Simulation summary

tetragonal Ti4FeRh (P4/mmm) by SevenNet-0 (machine-learned potential) (remark: without LO-TO splitting) -> highest zone-center phonon frequency 243 cm-1